DFT results

the C-decorated (11-24) grain boundary of Ru (interstitial site no. 3) was studied in LDA (SIESTA, on a learned potential's structure, single-ζ), where its resistance-area product equals 0.62 fΩ m². Cu Σ5(310) GB + V_Cu (loose site) + S_Cu (tight site) was studied in LDA (CP2K, on a learned potential's structure), where its resistance-area product equals 0.967 fΩ m². Within LDA (CP2K, on a learned potential's structure), the Ru (11-22) GB with one vacancy at the open site and one at the compressed site is found to have a resistance-area product of 0.621 fΩ m². a Σ3(110) twist grain boundary in Cu was studied in LDA (CP2K, on a learned potential's structure, mesh ang: 28, transmission mesh ang: 130), where its resistance-area product equals 0.122 fΩ m². a (10-11) grain boundary in ruthenium with oxygen replacing the host atom at the more open site was studied in LDA (SIESTA, unrelaxed, basis: single-ζ polarised, mesh ang: 24, reach ang: 9, transmission mesh ang: 90), where its resistance-area product equals 0.738 fΩ m². a Σ3(111) grain boundary in Mo with a vacancy at the compressed site (2-fold supercell) was studied in LDA (SIESTA, on a learned potential's structure, basis: double-ζ polarised, mesh ang: 28, reach ang: 12, transmission mesh ang: 130), where its resistance-area product equals 0.775 fΩ m². a Σ5(210) GB in Cu with interstitial O at site 1 was studied in r2SCAN (our DFT code, on a learned potential's structure), where its resistance-area product equals 1.256 fΩ m².